According to MACE-MPA-0 (machine-learned potential), Ta<sub>2</sub>HfAl<sub>9</sub> [Fmmm] has a heat of formation of -0.35 eV atom⁻¹.

At the r²SCAN level, Li<sub>6</sub>OTe<sub>2</sub> [P-3m1] shows a heat of formation of -1.42 eV atom⁻¹.

At the HSE06 level, BeZnPbTe<sub>3</sub> [Cc] shows a heat of formation of -0.40 eV atom⁻¹.

According to PBEsol, Cd<sub>3</sub>HgZn<sub>2</sub>Te<sub>6</sub> [P3m1] has a heat of formation of -0.33 eV atom⁻¹.

At the PET-MAD-S 1.6 (machine-learned potential) level, Ti<sub>2</sub>Ru<sub>3</sub>AgAl<sub>2</sub> [I-4m2] shows a heat of formation of -0.65 eV atom⁻¹.

According to HSE06, MoTi<sub>8</sub> [I4/mmm] has a heat of formation of 0.12 eV atom⁻¹.

According to PBEsol, Zr<sub>4</sub>Ta<sub>4</sub>Ag<sub>3</sub>Au [I4mm] has a heat of formation of -0.15 eV atom⁻¹.

According to SCAN, Pb<sub>6</sub>SiO<sub>8</sub> [F-43m] (remark: doubtful: it includes the strain energy of another functional's geometry) has a heat of formation of -1.58 eV atom⁻¹.

At the LDA level, Ba2Au [Fm-3m] shows a heat of formation of -0.48 eV atom⁻¹.

At the HSE06 level, B<sub>5</sub>N<sub>2</sub>As<sub>3</sub> [R3m] shows a heat of formation of 0.15 eV atom⁻¹.

According to AM05, ordered Hf<sub>0.5</sub>Ti<sub>0.5</sub>SiC<sub>2</sub> [P3m1] has a heat of formation of -0.02 eV atom⁻¹.

At the vdW-DF level, WRu<sub>3</sub>O<sub>8</sub> [Immm] (remark: doubtful: it includes the strain energy of another functional's geometry) shows a heat of formation of -1.48 eV atom⁻¹.

According to HSE06, Al<sub>4</sub>RhNi [I422] has a heat of formation of -0.68 eV atom⁻¹.

According to LDA, ordered Sn<sub>0.5</sub>Ge<sub>0.25</sub>Si<sub>0.25</sub> [Cm] has a heat of formation of 0.16 eV atom⁻¹.

At the r²SCAN level, LaAlSeS [Pm] shows a heat of formation of -1.59 eV atom⁻¹.

According to vdW-DF3-opt1, Ge7S2SeTe4 [R3m] has a heat of formation of -0.18 eV atom⁻¹.